Simulation summary

TM run on Ni₅Nb (F4̄3m), pressure: 6 GPa finished: calculated band-gap energy = 0.00 eV
PET-OMAD-S (machine-learned potential) run on Rb3Cs3Cd6AsP5 (P31m), -1.5% uniaxial strain along [1-100] finished: E_strained − E_unstrained = 1.435 meV per atom, tension-positive uniaxial stress = -0.949 GPa
r2SCAN+SOC run on H-type lanthanum pyrosilicate finished: calculated minimum direct band gap = 5.349 eV
MS-PBEl run on Ta₃Mg₂O₈ (C2/m) (remark: doubtful: it includes the strain energy of another functional's geometry) finished: E_f = -2.46 eV/atom
r2SCAN+SOC run on U₂O₂Cl₅ (Cmmm) finished: maximum site-projected spin moment = 1.450 Bohr magnetons, maximum absolute local orbital moment = 0.773 Bohr magnetons
TM run on GaMnTiC (P6̄m2) (remark: doubtful: it includes the strain energy of another functional's geometry) finished: E_f = -0.52 eV/atom
r²SCAN run on YbTlSe₂ (P6₃/mmc), using the CsYbSe₂ cell parameters finished: electron band mass = 1.05 m0
vdW-DF run on Ta₂Se (P4/nmm), biaxially strained by -1% in the (001) plane finished: DOS near EF (about ±0.2 eV) = 0.644 states/eV per atom